At the r2SCAN+rVV10 level, a film of Ru (0001) on LaScO3 (001) (remark: this method failed a lab check: a work of adhesion's change between two substrates) shows a work of interfacial separation per unit area of 1.74 J m⁻², an adhesion work (no more than twice the surface energy of the metal) of 1.74 J m⁻² and a wetting angle θ of 118 deg.
At the r2SCAN+rVV10 level, a film of tetragonal CaO2 (001) on cubic SiGe (110) shows an interface separation energy of 4.16 J m⁻², a shortest interfacial contact distance of 1.59 Å and an interface dipole of -0.99 eV.
According to r2SCAN+rVV10, a film of Mg (0001) on TiN (110) has a work of interfacial separation per unit area of 2.23 J m⁻², an adhesion work (no more than twice the surface energy of the metal) of 1.33 J m⁻², a wetting angle θ of 0 deg and a film–substrate separation of 1.91 Å.
According to r2SCAN+rVV10, P63mc BeO(10-10) on Pnma Sr2Ge(001) has an interface separation energy of 0.97 J m⁻², a shortest interfacial contact distance of 2.41 Å and an interface dipole of 0.56 eV.